ordered Sc0.4Al0.6N (Imm2), point defect V(N)⁰ (next to 3 Al and 1 Sc), 50-atom simulation cell, with respect to the elemental phases by r2SCAN+D3(BJ)-ATM → formation energy 5.15 eV
Cd4HgSeTe4 (Cm), point defect Hg(Cd)⁰ (next to 4 Te), 30-atom simulation cell, with respect to the elemental phases by GGA-PBEsol → formation energy 0.49 eV
CuGa2Te4 (I-42m), point defect Ga(Te)⁰, 35-atom simulation cell, with respect to the elemental phases by r²SCAN → formation energy 1.08 eV
Mg2TaPd9 (P4/mmm), point defect V(Pd)⁰ (site 2 of 4), 24-atom simulation cell, with respect to the elemental phases by GGA-PBEsol → formation energy 1.43 eV
CeNi9Si2 (I41/amd), point defect Si(Ni)⁰ (10-fold site), 24-atom simulation cell, with respect to the elemental phases by SevenNet-0 (machine-learned potential) → formation energy -0.78 eV
Ba2Sr3InGa5 (P-6m2), point defect V(Ga)⁰ (3-fold site), 33-atom simulation cell, with respect to the elemental phases by PET-OMat-S (machine-learned potential) → formation energy 1.46 eV
In2Ga4P5Sb (Cm), neutral Ga vacancy (site 2 of 4), 36-atom cell, from the pure elements by PET-OMat-S (machine-learned potential) → formation energy 3.74 eV
Cd4Zn2S5Te (P3m1), point defect V(S)⁰ (site 2 of 5), 36-atom simulation cell, with respect to the elemental phases by PET-OMat-S (machine-learned potential) → formation energy 2.71 eV
Sn5Ge2Si5 (P3m1), point defect Ge(Sn)⁰ (site 4 of 5), 36-atom simulation cell, with respect to the elemental phases by r2SCAN-L (remark: doubtful: it includes the strain energy of another functional's geometry) → formation energy -0.17 eV
MgPtPdAg (Pmmm), point defect V(Mg)⁰, 32-atom simulation cell, with respect to the elemental phases by r²SCAN → formation energy 3.13 eV
SrAuZn3 (I4mm), neutral Au vacancy, 25-atom cell, from the pure elements by r²SCAN → formation energy 1.61 eV
Ag3GaBi3S8 (R-3m), neutral Ga-on-Ag antisite, 30-atom cell, from the pure elements by HSE (remark: doubtful: it includes the strain energy of another functional's geometry) → formation energy -1.74 eV